DFT results

andalusite (Al2SiO5), H_O center (site 4 of 4), 1 out of 20 by r²SCAN+D3(BJ) -> total magnetic moment per cell 1 μ_B, maximum atom-resolved spin moment 0.157 μ_B